Compound; Space group; Case; Functional; Remark; Result
amorphous 3:2:1 indium-gallium-zinc oxide; -; O atom (of those within 4 Å) whose 1s level changes most at an O vacancy (charge +2); r2SCAN with half a core hole; "such values missed their lab check; a learned potential made the glass; some sites aren't minima in HSE06; some sites include a lasting rearrangement of the glass"; "O K-edge onset for O bonded to 3 In (σ = 0.25 Mb, 1 eV broadening, calibrated to expt. ZnO peak, avg. of 3 sites) 530.75 eV; average O K-edge NEXAFS onset energy (4 sites each bonded to 3 In and 1 Ga, 0.25 Mb cross-section criterion, 1 eV broadening, aligned using the experimental ZnO peak) 531.78 eV; O K-edge onset for O bonded to 4 In (σ = 0.25 Mb, 1 eV broadening, calibrated to expt. ZnO peak, avg. of 3 sites) 531.01 eV; average O K-edge NEXAFS onset energy (3 sites each bonded to 1 In and 2 Ga, 0.25 Mb cross-section criterion, 1 eV broadening, aligned using the experimental ZnO peak) 532.35 eV; mean O K-edge absorption onset over the 5 sites bonded to 1 In, 1 Ga and 1 Zn (cross-section threshold 0.25 Mb, 1 eV broadening, calibrated to the measured ZnO peak) 531.85 eV; mean O K-edge absorption onset over the 3 sites bonded to 1 In, 1 Ga and 2 Zn (cross-section threshold 0.25 Mb, 1 eV broadening, calibrated to the measured ZnO peak) 531.86 eV"
monoclinic zirconium(IV) oxide; P2₁/c; cadmium dopant on a zirconium site, net spin 1 μB at charge -1 and 0 μB at charge -2; HISS; "one charge is never the lowest (negative U); such values missed their lab check"; "reorganization energy in charge state -1, from the optimized geometry of charge state -2 1.24 eV; electron–phonon coupling strength (Huang–Rhys factor) in charge state -1, from the geometry of charge state -2 31; effective phonon energy ħΩ in charge state -1, along the -1/-2 configuration coordinate 34 meV; reorganization energy in charge state -2, from the optimized geometry of charge state -1 1.46 eV; electron–phonon coupling strength (Huang–Rhys factor) in charge state -2, from the geometry of charge state -1 35; effective phonon energy ħΩ in charge state -2, along the -1/-2 configuration coordinate 37 meV"
unmodified gold (111); -; ordered monolayer of the phosphonic acid C11H25O4P (R-PO(OH)2 → RPO3H* + ½ H2, R = 11-hydroxyundecyl), 3.43 molecules per nm², 1 per cell; rev-vdW-DF2; "this kind of calculation missed its lab check; without the herringbone reconstruction"; z_max(molecules) − z_max(uncoated surface), excluding H atoms 12.2 Å
gaseous Hf(NMe2)3(OSiH3); -; name: tris(dimethylamido)(siloxo)hafnium; B2GP-PLYP-D3(BJ)//ωB97X-D3(BJ); not checked against measurements; "vertical ionization potential 7.95 eV; adiabatic ionization potential 7.13 eV"